Simulation summary

We ran r2SCAN on r2SCAN+rVV10 geometries on the reaction Si-O + HF → Si-F + H-O of one molecule with one Si-O bond in Si₂₇C₁₈O₄₅H₅₄ model of porous organosilicate glass (SiCOH) with two methyls for every three silicon atoms (at one 1.63 Å bond selected for a low product energy, attacked Si coordinated by 3 O and 1 C, leaving O by 2 Si, Si–O–Si angle 138°) (remark: not checked against measurements; the glass is a bond-switching model) and found that its energy of the pre-reaction complex relative to the gas-phase molecule and the bare glass is -0.29 eV.
We ran PBE0-D3(BJ) on r2SCAN+rVV10 geometries on the reaction B-N + NH3 → B-NH2 + H-N of one molecule with one B-N bond in a-BN with sp² hybridization (one bond chosen as representative, 1.46 Å long, coordination 3 N at the attacked B and 3 B at the leaving N, angles to the bond at that N 106° and 128°) (remark: not checked against measurements; the glass is a bond-switching model; other bonds change too; the molecule is no longer intact at the start) and found that its energy of the pre-reaction complex relative to the gas-phase molecule and the bare glass is -0.08 eV.
When the reaction Si-O + HF → Si-F + H-O of one molecule with one Si-O bond in organosilicate glass (SiCOH) with one methyl group to each Si (modelled as Si22C22O33H66) (at one 1.63 Å bond picked as typical, with the attacked Si bonded to 3 O and 1 C, and the leaving O to 2 Si at an angle of 148° to the bond) is calculated with rev-vdW-DF2 on r2SCAN+rVV10 geometries (remark: not checked against measurements; the glass is a bond-switching model), the energy of the pre-reaction complex relative to the gas-phase molecule and the bare glass is -0.32 eV.
We ran r2SCAN on r2SCAN+rVV10 geometries on the reaction Ge-O + HF → Ge-F + H-O of one molecule with one Ge-O bond in amorphous GeO2 (at one 1.76 Å bond picked as typical, with the attacked Ge bonded to O at 1.75, O at 1.76, O at 1.77 and O at 1.77 Å, and the leaving O to 2 Ge at an angle of 126° to the bond) (remark: not checked against measurements; a learned potential made the glass) and found that its energy of the pre-reaction complex relative to the gas-phase molecule and the bare glass is -0.46 eV.
When the reaction Si-O + HF → Si-F + H-O of one molecule with one Si-O bond in glassy SiO₂ (scission of one 1.65 Å bond chosen for its low-energy product, with 4 O around the attacked silicon and 2 Si subtending 157° at the leaving oxygen) is calculated with rev-vdW-DF2 on r2SCAN+rVV10 geometries (remark: not checked against measurements; a learned potential made the glass), the energy of the pre-reaction complex relative to the gas-phase molecule and the bare glass is -0.19 eV.
We ran r2SCAN on r2SCAN+rVV10 geometries on the reaction Si-O + H2 → Si-H + H-O of one molecule with one Si-O bond in borophosphosilicate glass (BPSG) with 3 B and 2 P atoms per 14 Si atoms (Si₂₈B₆P₄O₇₅ cell) (site selected as typical, Si–O distance 1.62 Å, first shell of 4 O for the attacked Si and 2 Si for the leaving O, Si–O–Si = 143°) (remark: not checked against measurements; the glass is a bond-switching model) and found that its energy of the pre-reaction complex relative to the gas-phase molecule and the bare glass is 0.10 eV.
We ran r2SCAN+rVV10 on the reaction B-C + H2 → B-H + H-C of one molecule with one B-C bond in amorphous SiBCN network in which 8% of the atoms are hydrogen (simulation cell Si₂₈B₂₄N₅₄C₈H₁₀) (at one 1.42 Å bond picked for a low product, with the attacked B bonded to 1 N and 1 C, and the leaving C to 1 B and 2 Si at angles of 117° and 125° to the bond) (remark: not checked against measurements; the glass is a bond-switching model; this glass's gap and easiest reactions may be those of defects) and found that its energy of the pre-reaction complex relative to the gas-phase molecule and the bare glass is -0.19 eV.
We ran r2SCAN on r2SCAN+rVV10 geometries on the reaction Si-Si + H2 → Si-H + H-Si of one molecule with one Si-Si bond in non-crystalline SiC hydrogenated to 42 at.% H (cell formula Si₄₀C₄₄H₆₀) (at one 2.4 Å bond picked as typical, with the attacked Si bonded to 3 C and 1 Si, and the leaving Si to 1 H, 1 C and 2 Si at angles of 106°, 107° and 115° to the bond) (remark: not checked against measurements; the glass is a bond-switching model) and found that its energy of the pre-reaction complex relative to the gas-phase molecule and the bare glass is 0.00 eV.
When the reaction Si-C + H2 → Si-H + H-C of one molecule with one Si-C bond in hydrogen-free silicon oxycarbide glass with 9 atomic percent carbon (simulated as Si₄₂C₁₀O₆₄) (for cleavage of one typical Si–C bond of length 1.92 Å, Si center bound to 2 O and 2 C, departing C bound to 4 Si, angles at C of 100°, 110° and 113° to the bond) is calculated with PBE0-D3(BJ) on r2SCAN+rVV10 geometries (remark: not checked against measurements; the glass is a bond-switching model), the energy of the pre-reaction complex relative to the gas-phase molecule and the bare glass is 1.32 eV.
We ran r2SCAN on r2SCAN+rVV10 geometries on the reaction Hf-O + NH3 → Hf-NH2 + H-O of one molecule with one Hf-O bond in glassy HfSiO₄ (for one 1.93 Å Hf–O bond chosen for its low-energy transition state, attacked Hf coordinated by 6 O, leaving O by 2 Hf, Hf–O–Hf angle 144°) (remark: not checked against measurements; a learned potential made the glass; other bonds change too; the search is unsure in glasses with a metal) and found that its energy of the pre-reaction complex relative to the gas-phase molecule and the bare glass is -0.43 eV.
When the reaction Si-H + CH3OH → Si-OCH3 + H2 of one molecule with one Si-H bond in a-SiCN:H (39 at.% H, Si₃₆N₂₂C₂₈H₅₄) (at one 1.49 Å bond picked for a low product, with the attacked Si bonded to 1 H, 1 N and 2 C, and the leaving H to 1 Si) is calculated with r2SCAN+rVV10 (remark: not checked against measurements; the glass is a bond-switching model), the energy of the pre-reaction complex relative to the gas-phase molecule and the bare glass is -0.59 eV.
We ran r2SCAN+rVV10 on the reaction Si-O + HF → Si-F + H-O of one molecule with one Si-O bond in phosphosilicate glass with one P to eight Si (modelled as Si32P4O74) (at one 1.61 Å bond picked as typical, with the attacked Si bonded to 4 O, and the leaving O to 2 Si at an angle of 162° to the bond) (remark: not checked against measurements; the glass is a bond-switching model) and found that its energy of the pre-reaction complex relative to the gas-phase molecule and the bare glass is -0.76 eV.
We ran r2SCAN on r2SCAN+rVV10 geometries on the reaction Al-O + CH3OH → Al-OCH3 + H-O of one molecule with one Al-O bond in amorphous Al2O3 (at one 2.08 Å bond picked for a low transition state, with the attacked Al bonded to 5 O, and the leaving O to 3 Al at angles of 88° and 125° to the bond) (remark: not checked against measurements; a learned potential made the glass; other bonds change too; the search is unsure in glasses with a metal) and found that its energy of the pre-reaction complex relative to the gas-phase molecule and the bare glass is 1.54 eV.
When the reaction Si-F + HBr → Si-Br + HF of one molecule with one Si-F bond in fluorosilicate glass (SiOF) with 7 atomic percent fluorine (model composition Si₃₆F₈O₆₈) (one representative 1.57 Å bond, attacked Si coordinated by 1 F and 3 O, leaving F by 1 Si) is calculated with r2SCAN+rVV10 (remark: not checked against measurements; the glass is a bond-switching model), the energy of the pre-reaction complex relative to the gas-phase molecule and the bare glass is -0.41 eV.
We ran r2SCAN on r2SCAN+rVV10 geometries on the reaction Si-C + H2O → Si-OH + H-C of one molecule with one Si-C bond in Si₃₂C₁₆O₄₈H₃₂ supercell representing OSG (SiCOH) with one CH₂ bridge per three oxygen bridges (a single 1.86 Å bond, picked for its low TS energy, between the attacked Si (bound to 3 O, 1 C) and the leaving C (bound to 2 H, 2 Si, angles to the bond 110°, 110°, 112°)) (remark: not checked against measurements; the glass is a bond-switching model) and found that its energy of the pre-reaction complex relative to the gas-phase molecule and the bare glass is -0.36 eV.
When the reaction Al-O + NH3 → Al-NH2 + H-O of one molecule with one Al-O bond in glassy Zr₂Al₂O₇ (at one typical 1.85 Å bond of the attacked AlO6 unit, leaving O shared by 2 Al and 1 Zr, its other bonds at 111° and 114° to this one) is calculated with PBE0-D3(BJ) on r2SCAN+rVV10 geometries (remark: not checked against measurements; a learned potential made the glass; other bonds change too; the search is unsure in glasses with a metal), the energy of the pre-reaction complex relative to the gas-phase molecule and the bare glass is 2.15 eV.